Simulation summary

Calculations on Ag4Al3 (No. 71) (+1% equibiaxial strain in (001)) with hybrid DFT (HSE06) yield a computed E_gap of 0.00 eV. Calculations on CdGeP2 chalcopyrite (-3% equibiaxial strain in (110)) with DFT (PBEsol) yield a lowest optical-branch frequency at the BZ center (negative for an imaginary mode) of 53.92 cm⁻¹. With DFT (PBEsol), we obtain for ZnCdCu4O6 (No. 25) a Debye temperature from elastic constants of 327.7 K. Calculations on ZnIn2SiN4 (No. 121) with SOGGA yield a computed lowest direct bandgap of 1.084 eV. Calculations on Na2Al2SeS3 (No. 1) with DFT (PBEsol) yield a hole conductivity effective mass (directional harmonic mean) of 0.644 m_0, an arithmetic mean of the Voigt and Reuss shear moduli of 14.26 GPa, a Hill Young's modulus EH of 35.42 GPa, a highest Gamma-point phonon wavenumber of the calculated cell of 485.0 cm⁻¹, a mixing energy relative to NaAlSe2 and NaAlS2 in the C2/c structure of 3.321 meV/atom and a VRH Poisson's ratio of 0.241. Calculations on CoNiAgCu (No. 25) with PBEsol+SOC yield an electronic DOS in a window of about ±0.2 eV centered on the Fermi energy of 1.173 states/eV per atom, a largest local magnetic moment (spin contribution) of 1.723 Bohr magnetons and a maximum absolute local orbital moment of 0.129 Bohr magnetons. With rVV10, we obtain for AlGa3S4F4 (No. 156) an E_f of -1.70 eV atom⁻¹. Calculations on MgCd2S2Se (No. 44) with PBEsol+D3(BJ) (remark: without LO-TO splitting) yield a highest-frequency Γ mode without LO–TO splitting of 355 cm⁻¹.